DFT results

hydroxyl-covered monoclinic HfO2(-111) with OH densities of 2.3 nm⁻² (terminal) and 2.3 nm⁻² (bridging), Cl atom (bonded to Si; accepting an H bond from O) of intact adsorbed SiMe2Cl2, at a coverage of 0.76/nm²
functional: r²SCAN on r²SCAN+rVV10 geometries
remark: partly dissociated, with a bond stretched by over 18%; at best metastable, as a reacted form is lower
Bader charge of Cl (ground state): -0.78 e
Bader charge of Cl (with the core hole, counting its charge): 0.01 e
adsorbate's gain of Bader electrons with the core hole (which overstates the charge transfer): 0.12